Simulation summary

ZnNi4O5 [C2/m]
functional: r2SCAN+U
E_f: -1.30 eV atom⁻¹

Ba3ZnSn3 [C2/m]
functional: r²SCAN
E_f: -0.71 eV atom⁻¹

Gd4MgIr [F-43m]
functional: r²SCAN
E_f: -0.41 eV atom⁻¹

CuNiSe3 [C2/m]
functional: r²SCAN
E_f: -0.22 eV atom⁻¹